Simulation summary

Task: estimate the DFT-HSE06 result for KNa2H3 [P-3m1].
Answer: calculated minimum direct energy gap 4.57 eV and calculated E_g (with SOC) 4.54 eV

Task: estimate the DFT-HSE06 result for La(HCO2)3 [R3m].
Answer: calculated minimum direct energy gap 6.16 eV and calculated E_g (with SOC) 6.10 eV

Q: What does DFT-HSE06 give for CaPaCl6 [#12]?
A: The calculated minimum direct energy gap is 3.29 eV.

Q: What does DFT-HSE06 give for Li4ICl3 [Pmn21]?
A: The calculated minimum direct energy gap is 6.15 eV, the calculated E_g (with SOC) is 5.90 eV and the calculated smallest direct gap including spin–orbit coupling (SOC) is 5.90 eV.

Task: estimate the DFT-HSE06 result for C14H14BrNO2 [Cc].
Answer: calculated minimum direct energy gap 5.50 eV and calculated E_g (with SOC) 5.50 eV

Task: estimate the DFT-HSE06 result for Ba5Al2Se8 [#64].
Answer: calculated minimum direct energy gap 3.16 eV and calculated E_g (with SOC) 3.11 eV

Task: estimate the DFT-r2SCAN result for Li8ThSe6 [#148].
Answer: calculated minimum direct energy gap 3.64 eV and calculated E_g (with SOC) 3.37 eV

Task: estimate the DFT-HSE06 result for Ca(NH3)2Br2 [#12].
Answer: calculated minimum direct energy gap 5.73 eV and calculated E_g (with SOC) 5.67 eV

Task: estimate the DFT-HSE06 result for K2MgHF3 [#71].
Answer: calculated minimum direct energy gap 7.20 eV and calculated E_g (with SOC) 6.34 eV

Q: What does DFT-HSE06 give for LaTbS3 [#62] (remark: 4f levels left out)?
A: The calculated minimum direct energy gap is 1.61 eV.

Q: What does DFT-HSE06 give for Pb3Se2At2 [#12]?
A: The calculated minimum direct energy gap is 1.55 eV, the calculated E_g (with SOC) is 0.76 eV and the calculated smallest direct gap including spin–orbit coupling (SOC) is 0.82 eV.

Task: estimate the DFT-HSE06 result for CaLa2TiO6 [#148].
Answer: calculated minimum direct energy gap 5.02 eV and calculated E_g (with SOC) 4.97 eV

Q: What does DFT-HSE06 give for NaLi2CuS2 [Ibam]?
A: The calculated minimum direct energy gap is 3.53 eV and the calculated E_g (with SOC) is 3.46 eV.

Task: estimate the DFT-HSE06 result for KLiMoCl6 [#9].
Answer: calculated minimum direct energy gap 1.57 eV

Q: What does DFT-HSE06 give for InGa2As3 [#9]?
A: The calculated minimum direct energy gap is 1.01 eV and the calculated E_g (with SOC) is 0.91 eV.

Q: What does DFT-r2SCAN give for Ho3CuGeS7 [#173] (remark: 4f levels left out)?
A: The calculated minimum direct energy gap is 2.09 eV.